Calculated properties

When ZrV3Co2 (space group Fmm2) is calculated with DFT-PBEsol (remark: doubtful: the cell and its end members may not have kept one structure), the ΔE_mix vs. I4/mcm V2Co and I4/mcm Zr2Co is 79.28 meV/atom.
When ZrVCo (space group Imma) is calculated with r²SCAN-L (remark: doubtful: it includes the strain energy of another functional's geometry), the ΔE_mix vs. I4/mcm V2Co and I4/mcm Zr2Co is -68.64 meV/atom.